Calculated properties

DFT-r2SCAN predicts that PbS2 (No. 140) has an atomic volume of 23.8 A^3/atom.
MACE-MPA-0 (machine-learned potential) gives Mo2Sb3 (No. 167) (remark: without LO-TO splitting) a highest-frequency Γ mode without LO–TO splitting of 208 cm⁻¹.
DFT-r2SCAN gives LuNi2TaO6 (R3) (remark: doubtful) a m_e* of 3.67 m_e.
DFT (LDA) gives W2VS5Te (No. 156) a magnetic moment of 0.00 μB/atom.
DFT-r2SCAN gives Ta7Cu6 (No. 166) (+1.5% isotropic strain within the (0001) plane) an atomic volume of 15.2 A^3/atom.
MACE-MPA-0 (machine-learned potential) gives Sc3ZnC (Cmcm) a compression modulus of 72 GPa.
DFT-HSE06 gives Ru4Rh2NiAl7 (No. 12) (at 3 GPa) an atomic volume of 12.7 A^3/atom.
rev-vdW-DF2 predicts that SnBiS (No. 12) (at 1.5 GPa) has an atomic volume of 28.8 A^3/atom.
DFT-HSE06 predicts that Ag2ZrWO6 (No. 146) has a calculated E_g^dir of 3.740 eV.
DFT-r2SCAN gives K4WO5 (No. 79) (+2% biaxial strain parallel to (110), zero out-of-plane strain) a calculated E_g^dir of 3.751 eV.
DFT-r2SCAN gives PtRuF6 (No. 149) an electronic density of states near the Fermi level (within about 0.2 eV) of 0.386 states/eV per atom and a largest atomic spin magnetic moment of 0.635 μ_B.
vdW-DF gives CaZn3O4 (No. 8) (P1 configuration, 46% heteroatomic pairs) an atomic volume of 14.1 A^3/atom.
GAM gives Mg3Cd3S4Se2 (No. 156) (+1.5% isotropic strain within the (0001) plane) a hole effective mass (harmonic mean over directions) of 0.546 m_e, a strain energy per atom of 2.688 meV/atom and a mean in-plane stress (negative in compression) of 1.263 GPa.
DFT-HSE06 predicts that Zr4Ta2SiC4 (No. 12) (at 8 GPa) has an atomic volume of 13.9 A^3/atom.
DFT-r2SCAN predicts that InAl4BAs6 (No. 156) has an atomic volume of 22.3 A^3/atom.
DFT-HSE06 predicts that Ba5ZnCd5 (No. 38) (+1% isotropic strain within the (001) plane) has a calculated energy band gap of 0.00 eV.